AgOF in P-1, (11-1) face, AgOF termination above AgOF, from the bulk band edges by r2SCAN meta-GGA → electron affinity (EA) 4.82 eV
Ni3Ge0.25Fe0.75 in Pm-3m, configurationally random alloy by r2SCAN meta-GGA → ΔEf -0.15 eV per atom